* silicon carbodiimide nitride [Aea2, orthorhombic], point defect W_C: HSE06 nearest-neighbour W–N distance, charge state +2 1.73 angstrom, Δr(W) from the lattice site, q = +2 1.21 angstrom, nearest-neighbour W–N distance, charge state +1 1.74 angstrom, Δr(W) from the lattice site, q = +1 1.23 angstrom, nearest-neighbour W–N distance, charge state 0 1.77 angstrom, Δr(W) from the lattice site, q = 0 1.23 angstrom